PBEsol gives Zr2AgSi (space group P4/mmm, No. 123) a ρλ along the c-axis of 25.27 10⁻¹⁶ Ω m². PET-OMat-S (machine-learned potential) gives NaAgZnS2 (space group P3m1, No. 156) a V/N of 20.8 Å³ per atom.